{"compound": "CdCl4Ni", "system": "free-standing 2D crystal", "method": "GGA-PBE", "net magnetic moment [μB/atom]": 0.33}
{"compound": "Fe3InRh4", "space_group": "Pmmm", "method": "LDA", "net magnetic moment [μB/atom]": 1.54}
{"compound": "RuRh2Co2", "space_group": "I4/mmm", "method": "GGA-PBEsol", "net magnetic moment [μB/atom]": 0.71}
{"compound": "CoCuH4O4", "space_group": "P-1", "system": "ε_[100] = -0.8%, uniaxial", "method": "rVV10", "net magnetic moment [μB/atom]": 0.40}
{"compound": "FeNi2Pt", "space_group": "P4mm", "method": "WC", "net magnetic moment [μB/atom]": 1.10}
{"compound": "Cd3Pr", "space_group": "R-3m", "system": "+2% (0001) biaxial strain, out-of-plane dimension fixed", "method": "GGA-PBE", "net magnetic moment [μB/atom]": 0.00}
{"compound": "K2FeP2O7", "space_group": "P-421m", "method": "r²SCAN", "net magnetic moment [μB/atom]": 0.00}
{"compound": "CsF7NiZr", "space_group": "Cmcm", "method": "PBE+U", "net magnetic moment [μB/atom]": 0.20}
{"compound": "strontium iron niobate (Sr2FeNbO6)", "space_group": "P4/mmm", "system": "+3% equibiaxial strain in (110)", "method": "GGA-PBEsol", "net magnetic moment [μB/atom]": 0.40}
{"compound": "dipotassium nickel tetrafluoride (K2NiF4)", "space_group": "I4/mmm", "system": "strained +3% in shear between [100] and [001]", "method": "GGA-PBE", "net magnetic moment [μB/atom]": 0.00}
{"compound": "copper(I) gallium oxide (CuGaO2)", "space_group": "P3m1", "method": "GGA-PBE", "net magnetic moment [μB/atom]": 0.05}
{"compound": "BiF2O2V", "space_group": "C2/c", "method": "r²SCAN", "net magnetic moment [μB/atom]": 0.00}
{"compound": "Cr2HF", "space_group": "P-4m2", "system": "at 6 GPa", "method": "GGA-PBE", "remark": "not the ground state", "net magnetic moment [μB/atom]": 0.99}
{"compound": "CrF6KNi", "space_group": "Imma", "method": "PBE+U", "net magnetic moment [μB/atom]": 0.00}
{"compound": "LaMnCo", "space_group": "Imma", "system": "+1.5% biaxial strain in the (001) plane", "method": "LDA (VWN)", "net magnetic moment [μB/atom]": 1.03}
{"compound": "Br2Cr2OS", "space_group": "Pmm2", "method": "GGA-PBEsol", "net magnetic moment [μB/atom]": 1.00}